Calculated properties

Task: estimate the LAK ΔSCF on r2SCAN geometries result for a Ga atom (with a share of the trapped electrons; neighbours O at 1.83, 1.83 and 1.91 Å; nearest metal Zn at 2.57 Å; 1.46 Å from the defect) at an O vacancy (charge 0; the missing O was bonded to 2 In, 1 Ga and 1 Zn; nearest metals Ga at 1.5 Å, Zn at 1.8 Å, In at 2.0 Å, In at 2.5 Å and Zn at 3.3 Å) in a-InGaZnO₄ (cooling rate 3 K/ps) (remark: not checked against measurements; a learned potential made the glass).
Answer: EB(Ga 2p) − ⟨EB(Ga 2p, defect-free film)⟩ -0.39 eV

Q: What does r2SCAN ΔSCF give for a Ga atom (neighbours O at 1.87, 1.87 and 1.89 Å; H at 1.54 Å; nearest metal In at 3.00 Å; 1.54 Å from the defect) at interstitial H (charge -1; as H on metal; nearest metals Ga at 1.5 Å, In at 2.3 Å, In at 2.9 Å, In at 3.1 Å and In at 3.3 Å) in amorphous mixed oxide of indium, gallium and zinc in the atomic proportions 2:1:1 (remark: not checked against measurements; a learned potential made the glass; usually not the lowest form at this charge; includes a lasting rearrangement of the glass; without the cell's charged background, about 0.2 eV higher per unit of positive charge)?
A: The EB(Ga 2p) − ⟨EB(Ga 2p, defect-free film)⟩ is 0.28 eV.